DFT results

Crystal; Symmetry; Method; Remark; ΔE_f [eV/atom]; measured
CuInTe2; I-42d; DFT (PBEsol); -; -0.22; formation enthalpy = -107.1 kJ/mol
Ti2AuNi3Al2; #115; MACE-MPA-0 (machine-learned potential); -; -0.55; -
Hf2Nb2VN5; #156; HSE06 hybrid DFT; doubtful: it includes the strain energy of another functional's geometry; -1.23; -
Al5N4P; #119; DFT (PBEsol); -; -1.11; -
In2GeSTe2; #156; PET-OMat-S (machine-learned potential); -; -0.25; -
Sr2AuSb; #225; PET-OMAD-S (machine-learned potential); -; -0.91; -
TiPtO4; #109; rSCAN; doubtful: it includes the strain energy of another functional's geometry; -1.99; -
Rh4Co; #87; DFT (PBEsol); -; 0.04; -